YSc3Al4Ge4 (Cm); r²SCAN-L; density of electronic states g(E) within roughly 0.4 eV on either side of the Fermi level: 0.328 states/eV per atom
Ti2MoC2Si (P3m1); PBEsol; density of electronic states g(E) within roughly 0.4 eV on either side of the Fermi level: 0.403 states/eV per atom; isotropic shear modulus μ (Hill approximation): 133.2 GPa; isotropic Young's modulus in the Voigt–Reuss–Hill (VRH) scheme: 332.3 GPa; elastic stiffness coefficient c$_{11}$: 365.1 GPa; elastic stiffness coefficient c$_{12}$: 145.5 GPa; elastic stiffness coefficient c$_{13}$: 142.3 GPa
Co3Pt3Ni2 (Fmmm); r²SCAN; density of electronic states g(E) within roughly 0.4 eV on either side of the Fermi level: 0.740 states/eV per atom; degree of spin polarisation around E$_{F}$: -63.73 %; highest zone-center phonon frequency of the computed cell: 267.0 cm-1; maximum local spin moment: 2.189 Bohr magnetons
NiPdCu8In2 (Immm); vdW-DF2; density of electronic states g(E) within roughly 0.4 eV on either side of the Fermi level: 0.409 states/eV per atom
Al2 Pt1 Ta1 (Cmmm); r²SCAN; density of electronic states g(E) within roughly 0.4 eV on either side of the Fermi level: 0.426 states/eV per atom; highest zone-center phonon frequency of the computed cell: 347.9 cm-1
W2V2SSe7 (P3m1); LAK; density of electronic states g(E) within roughly 0.4 eV on either side of the Fermi level: 0.192 states/eV per atom; degree of spin polarisation around E$_{F}$: -18.42 %; maximum local spin moment: 1.118 Bohr magnetons
Ge1 Hf1 Se4 (I4$_{1}$/a); AM05; density of electronic states g(E) within roughly 0.4 eV on either side of the Fermi level: 0.286 states/eV per atom
Ba3 Hf3 P1 Sb5 (Cm); r²SCAN+SOC; density of electronic states g(E) within roughly 0.4 eV on either side of the Fermi level: 0.221 states/eV per atom